Simulation summary

With r2SCAN meta-GGA, we obtain for Rb2PdTe2 in Immm (remark: doubtful: two programs disagree under PBEsol) a formation enthalpy of -0.96 eV/atom.